First-principles data

gaseous MoCl2(OMe), name: dichloro(methoxo)molybdenum
functional: binary-encounter-Bethe (BEB) theory on Hartree-Fock orbitals with an ωB97M-V threshold
remark: not checked against measurements; Hartree-Fock's electronic state may differ from DFT's
electron-impact total ionization cross section (TICS) at 10 eV: 0.0927 Å²
electron-impact total ionization cross section (TICS) at 12 eV: 0.301 Å²
electron-impact total ionization cross section (TICS) at 15 eV: 1.65 Å²
electron-impact total ionization cross section (TICS) at 20 eV: 4.89 Å²
electron-impact total ionization cross section (TICS) at 30 eV: 9.46 Å²
electron-impact total ionization cross section (TICS) at 50 eV: 13.3 Å²

gaseous SiCpH3, name: (cyclopentadienyl)silane
functional: binary-encounter-Bethe (BEB) theory on Hartree-Fock orbitals with an ωB97M-V threshold
remark: not checked against measurements
electron-impact total ionization cross section (TICS) at 10 eV: 0.326 Å²
electron-impact total ionization cross section (TICS) at 12 eV: 0.955 Å²
electron-impact total ionization cross section (TICS) at 15 eV: 2.44 Å²
electron-impact total ionization cross section (TICS) at 20 eV: 5.69 Å²
electron-impact total ionization cross section (TICS) at 30 eV: 10.6 Å²
electron-impact total ionization cross section (TICS) at 50 eV: 14.4 Å²

gaseous V(O)Me, name: methyloxovanadium
functional: binary-encounter-Bethe (BEB) theory on Hartree-Fock orbitals with an ωB97M-V threshold
remark: not checked against measurements; Hartree-Fock's electronic state may differ from DFT's
electron-impact total ionization cross section (TICS) at 10 eV: 0.186 Å²
electron-impact total ionization cross section (TICS) at 12 eV: 0.495 Å²
electron-impact total ionization cross section (TICS) at 15 eV: 1.41 Å²
electron-impact total ionization cross section (TICS) at 20 eV: 3.31 Å²
electron-impact total ionization cross section (TICS) at 30 eV: 5.76 Å²
electron-impact total ionization cross section (TICS) at 50 eV: 7.78 Å²

gaseous RhOI2, name: diiodooxorhodium
functional: binary-encounter-Bethe (BEB) theory on Hartree-Fock orbitals with an ωB97M-V threshold
remark: not checked against measurements; Hartree-Fock's electronic state may differ from DFT's
electron-impact total ionization cross section (TICS) at 10 eV: 0.122 Å²
electron-impact total ionization cross section (TICS) at 12 eV: 1.23 Å²
electron-impact total ionization cross section (TICS) at 15 eV: 3.64 Å²
electron-impact total ionization cross section (TICS) at 20 eV: 7.23 Å²
electron-impact total ionization cross section (TICS) at 30 eV: 11.6 Å²
electron-impact total ionization cross section (TICS) at 50 eV: 14.7 Å²

gaseous [CuF]2, name: copper monofluoride dimer
functional: binary-encounter-Bethe (BEB) theory on Hartree-Fock orbitals with an ωB97M-V threshold
remark: not checked against measurements; its ionization threshold is unsure; Hartree-Fock's electronic state may differ from DFT's
electron-impact total ionization cross section (TICS) at 10 eV: 0.0290 Å²
electron-impact total ionization cross section (TICS) at 12 eV: 0.115 Å²
electron-impact total ionization cross section (TICS) at 15 eV: 0.432 Å²
electron-impact total ionization cross section (TICS) at 20 eV: 1.65 Å²
electron-impact total ionization cross section (TICS) at 30 eV: 3.79 Å²
electron-impact total ionization cross section (TICS) at 50 eV: 6.14 Å²

gaseous BiH3, name: bismuth trihydride
functional: binary-encounter-Bethe (BEB) theory on Hartree-Fock orbitals with an ωB97M-V threshold
remark: not checked against measurements
electron-impact total ionization cross section (TICS) at 10 eV: 0.0368 Å²
electron-impact total ionization cross section (TICS) at 12 eV: 0.500 Å²
electron-impact total ionization cross section (TICS) at 15 eV: 1.86 Å²
electron-impact total ionization cross section (TICS) at 20 eV: 3.57 Å²
electron-impact total ionization cross section (TICS) at 30 eV: 5.44 Å²
electron-impact total ionization cross section (TICS) at 50 eV: 6.34 Å²

gaseous WOBr3, name: tribromooxotungsten
functional: binary-encounter-Bethe (BEB) theory on Hartree-Fock orbitals with an ωB97M-V threshold
remark: not checked against measurements; Hartree-Fock's electronic state may differ from DFT's
electron-impact total ionization cross section (TICS) at 10 eV: 0.159 Å²
electron-impact total ionization cross section (TICS) at 12 eV: 0.417 Å²
electron-impact total ionization cross section (TICS) at 15 eV: 2.28 Å²
electron-impact total ionization cross section (TICS) at 20 eV: 6.33 Å²
electron-impact total ionization cross section (TICS) at 30 eV: 11.4 Å²
electron-impact total ionization cross section (TICS) at 50 eV: 15.3 Å²

gaseous Ir(OAc)2, name: bis(acetato)iridium
functional: binary-encounter-Bethe (BEB) theory on Hartree-Fock orbitals with an ωB97M-V threshold
remark: not checked against measurements; Hartree-Fock's electronic state may differ from DFT's
electron-impact total ionization cross section (TICS) at 10 eV: 0.149 Å²
electron-impact total ionization cross section (TICS) at 12 eV: 0.559 Å²
electron-impact total ionization cross section (TICS) at 15 eV: 1.74 Å²
electron-impact total ionization cross section (TICS) at 20 eV: 5.07 Å²
electron-impact total ionization cross section (TICS) at 30 eV: 11.0 Å²
electron-impact total ionization cross section (TICS) at 50 eV: 16.6 Å²

gaseous WS2, name: tungsten disulfide
functional: binary-encounter-Bethe (BEB) theory on Hartree-Fock orbitals with an ωB97M-V threshold
remark: not checked against measurements; Hartree-Fock's electronic state may differ from DFT's; a ground state's spin is unsure
electron-impact total ionization cross section (TICS) at 10 eV: 0.306 Å²
electron-impact total ionization cross section (TICS) at 12 eV: 1.09 Å²
electron-impact total ionization cross section (TICS) at 15 eV: 3.34 Å²
electron-impact total ionization cross section (TICS) at 20 eV: 6.48 Å²
electron-impact total ionization cross section (TICS) at 30 eV: 10.0 Å²
electron-impact total ionization cross section (TICS) at 50 eV: 12.2 Å²

gaseous GeMe3(iPr), name: isopropyltrimethylgermane
functional: binary-encounter-Bethe (BEB) theory on Hartree-Fock orbitals with an ωB97M-V threshold
remark: not checked against measurements
electron-impact total ionization cross section (TICS) at 10 eV: 0.127 Å²
electron-impact total ionization cross section (TICS) at 12 eV: 0.689 Å²
electron-impact total ionization cross section (TICS) at 15 eV: 2.27 Å²
electron-impact total ionization cross section (TICS) at 20 eV: 7.04 Å²
electron-impact total ionization cross section (TICS) at 30 eV: 13.9 Å²
electron-impact total ionization cross section (TICS) at 50 eV: 19.4 Å²

gaseous SiF(NMe2), name: (dimethylamido)fluorosilicon
functional: binary-encounter-Bethe (BEB) theory on Hartree-Fock orbitals with an ωB97M-V threshold
remark: not checked against measurements
electron-impact total ionization cross section (TICS) at 10 eV: 0.116 Å²
electron-impact total ionization cross section (TICS) at 12 eV: 0.684 Å²
electron-impact total ionization cross section (TICS) at 15 eV: 1.57 Å²
electron-impact total ionization cross section (TICS) at 20 eV: 3.68 Å²
electron-impact total ionization cross section (TICS) at 30 eV: 7.19 Å²
electron-impact total ionization cross section (TICS) at 50 eV: 10.3 Å²

gaseous RhCl(CO), name: carbonylchlororhodium
functional: binary-encounter-Bethe (BEB) theory on Hartree-Fock orbitals with an ωB97M-V threshold
remark: not checked against measurements; Hartree-Fock's electronic state may differ from DFT's; a ground state's spin is unsure
electron-impact total ionization cross section (TICS) at 10 eV: 0.0418 Å²
electron-impact total ionization cross section (TICS) at 12 eV: 0.560 Å²
electron-impact total ionization cross section (TICS) at 15 eV: 1.84 Å²
electron-impact total ionization cross section (TICS) at 20 eV: 4.03 Å²
electron-impact total ionization cross section (TICS) at 30 eV: 7.28 Å²
electron-impact total ionization cross section (TICS) at 50 eV: 10.0 Å²

gaseous SnCl2(OEt), name: dichloro(ethoxo)tin
functional: binary-encounter-Bethe (BEB) theory on Hartree-Fock orbitals with an ωB97M-V threshold
remark: not checked against measurements
electron-impact total ionization cross section (TICS) at 10 eV: 0.0841 Å²
electron-impact total ionization cross section (TICS) at 12 eV: 0.282 Å²
electron-impact total ionization cross section (TICS) at 15 eV: 1.70 Å²
electron-impact total ionization cross section (TICS) at 20 eV: 5.34 Å²
electron-impact total ionization cross section (TICS) at 30 eV: 10.6 Å²
electron-impact total ionization cross section (TICS) at 50 eV: 14.9 Å²

gaseous Ni(EtCp)H, name: (ethylcyclopentadienyl)hydridonickel
functional: binary-encounter-Bethe (BEB) theory on Hartree-Fock orbitals with an ωB97M-V threshold
remark: not checked against measurements; its ionization threshold is unsure; Hartree-Fock's electronic state may differ from DFT's
electron-impact total ionization cross section (TICS) at 10 eV: 0.448 Å²
electron-impact total ionization cross section (TICS) at 12 eV: 1.33 Å²
electron-impact total ionization cross section (TICS) at 15 eV: 2.96 Å²
electron-impact total ionization cross section (TICS) at 20 eV: 6.65 Å²
electron-impact total ionization cross section (TICS) at 30 eV: 12.2 Å²
electron-impact total ionization cross section (TICS) at 50 eV: 17.1 Å²

gaseous GaMe2(CH2tBu), name: dimethyl(neopentyl)gallium
functional: binary-encounter-Bethe (BEB) theory on Hartree-Fock orbitals with an ωB97M-V threshold
remark: not checked against measurements
electron-impact total ionization cross section (TICS) at 10 eV: 0.154 Å²
electron-impact total ionization cross section (TICS) at 12 eV: 0.678 Å²
electron-impact total ionization cross section (TICS) at 15 eV: 2.40 Å²
electron-impact total ionization cross section (TICS) at 20 eV: 7.49 Å²
electron-impact total ionization cross section (TICS) at 30 eV: 14.8 Å²
electron-impact total ionization cross section (TICS) at 50 eV: 20.9 Å²

gaseous MoCl4(OEt), name: tetrachloro(ethoxo)molybdenum
functional: binary-encounter-Bethe (BEB) theory on Hartree-Fock orbitals with an ωB97M-V threshold
remark: not checked against measurements; its ionization threshold is unsure; Hartree-Fock's electronic state may differ from DFT's
electron-impact total ionization cross section (TICS) at 10 eV: 0.0834 Å²
electron-impact total ionization cross section (TICS) at 12 eV: 0.298 Å²
electron-impact total ionization cross section (TICS) at 15 eV: 2.17 Å²
electron-impact total ionization cross section (TICS) at 20 eV: 7.14 Å²
electron-impact total ionization cross section (TICS) at 30 eV: 14.4 Å²
electron-impact total ionization cross section (TICS) at 50 eV: 20.6 Å²

gaseous SnBr2, name: tin dibromide
functional: binary-encounter-Bethe (BEB) theory on Hartree-Fock orbitals with an ωB97M-V threshold
remark: not checked against measurements
electron-impact total ionization cross section (TICS) at 10 eV: 0.0706 Å²
electron-impact total ionization cross section (TICS) at 12 eV: 0.799 Å²
electron-impact total ionization cross section (TICS) at 15 eV: 3.15 Å²
electron-impact total ionization cross section (TICS) at 20 eV: 6.44 Å²
electron-impact total ionization cross section (TICS) at 30 eV: 10.0 Å²
electron-impact total ionization cross section (TICS) at 50 eV: 12.1 Å²

gaseous PhPO3H2, name: phenylphosphonic acid
functional: binary-encounter-Bethe (BEB) theory on Hartree-Fock orbitals with an ωB97M-V threshold
remark: not checked against measurements
electron-impact total ionization cross section (TICS) at 10 eV: 0.118 Å²
electron-impact total ionization cross section (TICS) at 12 eV: 0.754 Å²
electron-impact total ionization cross section (TICS) at 15 eV: 2.09 Å²
electron-impact total ionization cross section (TICS) at 20 eV: 5.45 Å²
electron-impact total ionization cross section (TICS) at 30 eV: 11.3 Å²
electron-impact total ionization cross section (TICS) at 50 eV: 16.9 Å²

gaseous Zr(tBu)Cl3, name: (tert-butyl)trichlorozirconium
functional: binary-encounter-Bethe (BEB) theory on Hartree-Fock orbitals with an ωB97M-V threshold
remark: not checked against measurements; Hartree-Fock's electronic state may differ from DFT's
electron-impact total ionization cross section (TICS) at 10 eV: 0.178 Å²
electron-impact total ionization cross section (TICS) at 12 eV: 0.508 Å²
electron-impact total ionization cross section (TICS) at 15 eV: 2.32 Å²
electron-impact total ionization cross section (TICS) at 20 eV: 7.76 Å²
electron-impact total ionization cross section (TICS) at 30 eV: 15.3 Å²
electron-impact total ionization cross section (TICS) at 50 eV: 21.6 Å²

gaseous PBr2, name: phosphorus dibromide
functional: binary-encounter-Bethe (BEB) theory on Hartree-Fock orbitals with an ωB97M-V threshold
remark: not checked against measurements
electron-impact total ionization cross section (TICS) at 10 eV: 0.194 Å²
electron-impact total ionization cross section (TICS) at 12 eV: 0.677 Å²
electron-impact total ionization cross section (TICS) at 15 eV: 2.41 Å²
electron-impact total ionization cross section (TICS) at 20 eV: 5.35 Å²
electron-impact total ionization cross section (TICS) at 30 eV: 8.81 Å²
electron-impact total ionization cross section (TICS) at 50 eV: 11.1 Å²

gaseous In(OEt), name: ethoxoindium
functional: binary-encounter-Bethe (BEB) theory on Hartree-Fock orbitals with an ωB97M-V threshold
remark: not checked against measurements
electron-impact total ionization cross section (TICS) at 10 eV: 0.298 Å²
electron-impact total ionization cross section (TICS) at 12 eV: 0.885 Å²
electron-impact total ionization cross section (TICS) at 15 eV: 2.01 Å²
electron-impact total ionization cross section (TICS) at 20 eV: 4.25 Å²
electron-impact total ionization cross section (TICS) at 30 eV: 7.45 Å²
electron-impact total ionization cross section (TICS) at 50 eV: 10.4 Å²

gaseous Ge(NHMe)4, name: tetrakis(methylamino)germane
functional: binary-encounter-Bethe (BEB) theory on Hartree-Fock orbitals with an ωB97M-V threshold
remark: not checked against measurements
electron-impact total ionization cross section (TICS) at 10 eV: 0.600 Å²
electron-impact total ionization cross section (TICS) at 12 eV: 1.55 Å²
electron-impact total ionization cross section (TICS) at 15 eV: 3.49 Å²
electron-impact total ionization cross section (TICS) at 20 eV: 8.41 Å²
electron-impact total ionization cross section (TICS) at 30 eV: 16.0 Å²
electron-impact total ionization cross section (TICS) at 50 eV: 22.5 Å²

gaseous AlMe2(SMe), name: (methanethiolato)dimethylaluminium
functional: binary-encounter-Bethe (BEB) theory on Hartree-Fock orbitals with an ωB97M-V threshold
remark: not checked against measurements
electron-impact total ionization cross section (TICS) at 10 eV: 0.226 Å²
electron-impact total ionization cross section (TICS) at 12 eV: 1.03 Å²
electron-impact total ionization cross section (TICS) at 15 eV: 2.70 Å²
electron-impact total ionization cross section (TICS) at 20 eV: 6.55 Å²
electron-impact total ionization cross section (TICS) at 30 eV: 11.6 Å²
electron-impact total ionization cross section (TICS) at 50 eV: 15.2 Å²

gaseous MoO2I, name: iododioxomolybdenum
functional: binary-encounter-Bethe (BEB) theory on Hartree-Fock orbitals with an ωB97M-V threshold
remark: not checked against measurements; Hartree-Fock's electronic state may differ from DFT's
electron-impact total ionization cross section (TICS) at 10 eV: 0.0596 Å²
electron-impact total ionization cross section (TICS) at 12 eV: 0.562 Å²
electron-impact total ionization cross section (TICS) at 15 eV: 2.01 Å²
electron-impact total ionization cross section (TICS) at 20 eV: 4.48 Å²
electron-impact total ionization cross section (TICS) at 30 eV: 7.82 Å²
electron-impact total ionization cross section (TICS) at 50 eV: 10.4 Å²